Calculations on a Ga atom (bonded to 4 O; 3.34 Å from the defect) at an O vacancy (charge +2; the missing O was bonded to 2 Ga and 1 Zn; nearest metals Ga at 2.0 Å, Ga at 2.1 Å, Zn at 2.5 Å, Ga at 3.3 Å and Ga at 3.4 Å) in amorphous Ga-Zn oxide (Ga:Zn = 1:1) with r2SCAN meta-GGA (remark: not checked against measurements; a learned potential made the glass; without the cell's charged background, about 0.2 eV higher per unit of positive charge; with the core hole its sign may differ) yield a Ga 1s binding energy shift in the initial-state approximation, relative to the Ga mean in the pristine film of 0.12 eV and an initial-state gallium 1s core-electron binding energy minus that of the same atom without the defect of 0.12 eV.
With r2SCAN meta-GGA, we obtain for a Rh$_\text{i}$ center in ZB GaAs (total magnetic moment 1 μB for q = 0 and 0 μB for q = -1) (remark: such values missed their lab check) a structural relaxation energy of the q = 0 state from the atomic positions of the q = -1 state of 0.26 eV and a structural relaxation energy of the q = -1 state from the atomic positions of the q = 0 state of 0.41 eV.
Calculations on interstitial H (charge +1; 1.9 Å into the 4H-SiC from the interface; nearest its centre are H at 0.0 Å, N at 1.0 Å and Si at 2.0 Å) in a stack of nitrided SiO2 on 4H-SiC(11-20) with PBEsol on HSE06 geometries (remark: atoms' shifts narrowly missed their lab check; one small model of the interface) yield a defect-induced initial-state Si 2p core-level shift for one atom 2.4 Å from the defect center of 0.58 eV, a defect-induced initial-state Si 2p core-level shift for one atom 2.5 Å from the defect center of 0.58 eV, a defect-induced initial-state Si 2p core-level shift for one atom 2.6 Å from the defect center of 0.59 eV, a defect-induced initial-state O 1s core-level shift for one atom 3.0 Å from the defect center of 0.88 eV, a defect-induced initial-state O 1s core-level shift for one atom 3.1 Å from the defect center of 0.86 eV and an average initial-state N 1s BE shift due to the defect for 2 atoms 3.2 Å from its center of 0.68 eV.
Calculations on W on Hf's site next to interstitial H in HfZrO4 (Pc) (net spin 1 μB at charge 0 and 2 μB at charge -1, in a metastable form at charge 0) with HISS (remark: such values missed their lab check) yield a structural relaxation energy of the q = 0 state from the atomic positions of the q = -1 state of 1.16 eV, a S$_{HR}$ in charge state 0, from the geometry of charge state -1 of 24, an effective mode energy in charge state 0, one-dimensional 0/-1 configuration coordinate of 43 meV, a structural relaxation energy of the q = -1 state from the atomic positions of the q = 0 state of 1.20 eV, a S$_{HR}$ in charge state -1, from the geometry of charge state 0 of 26 and an effective mode energy in charge state -1, one-dimensional 0/-1 configuration coordinate of 41 meV.